DFT results

[PBEsol ΔSCF on r2SCAN+rVV10 geometries] NH₂/NH-terminated β-Si₃N₄(10-10) with 4.5 NH₂ nm⁻² and 4.5 NH nm⁻², surface N atom (bonded to 2 H and Si; accepting an H bond from N, donating an H bond to N; level with the surface's top heavy atom; one of 6 alike) (remark: its lab check passed, but had no case like this): binding energy Eb of the nitrogen 1s level with respect to the vacuum level on a scale anchored to one measured peak = 402.47 eV, XPS chemical shift of N 1s from the substrate component = 1.00 eV
[HSE06 ΔSCF on r2SCAN+rVV10 geometries] OH-terminated α-cristobalite SiO₂(101) bearing 4.9 single Si–OH groups per square nanometer, N atom (in a molecule with no bond to the surface; bonded to N and C; accepting an H bond from O) of intact adsorbed benzotriazole, coverage = 0.61/nm2 (remark: its lab check passed, but had no case like this): N 1s XPS peak position on a binding-energy scale zeroed at the adsorbate-free surface's vacuum level and calibrated with one measured line = 405.59 eV